tantalum titanium carbide (Ta2Ti3C5) in R-3m, v_Ti^{0} defect (site 2 of 2), 40-atom supercell, referenced to the pure elements by PET-MAD-S 1.6 (machine-learned potential) → defect formation energy 7.86 eV